Simulation summary

PBEsol run on La3CuSn2 (Pnma), (001)-oriented surface finished: γ_surf = 0.98 J m⁻²
r2SCAN run on Ca2BiMnO6 (P21/c) finished: modulus of rigidity = 73 GPa, Young's modulus (Y) = 190 GPa